Computed values

B-type CoSi2 contact to 2.5 × 10²⁰ cm⁻³ doped Si with 1/3 monolayer of P in atomic plane 1 by r²SCAN → electron barrier height 0.328 eV, penetration of EF into the bands of the slab 0.00 eV, log₁₀(p-type contact resistivity ρc) -8.51 Ω cm²
Sc3Si5 on Si, 1/3 Ga in plane 1, doped to 3 × 10²⁰ cm⁻³ by PBE → electron barrier height 0.260 eV, interfacial separation energy 2.64 J m⁻², penetration of EF into the bands of the slab 0.00 eV, log₁₀(p-type contact resistivity ρc) -8.81 Ω cm²
type-B NiSi2 on silicon doped at 2.5 × 10²⁰ cm⁻³ with boron occupying 1/3 of the sites in plane 2 by PBE → electron barrier height 0.726 eV, interfacial separation energy 2.21 J m⁻², penetration of EF into the bands of the slab 0.15 eV, log₁₀(p-type contact resistivity ρc) -9.23 Ω cm²
Ag on P on 3-plane ZnS on Si(110) by r²SCAN → electron barrier height 1.23 eV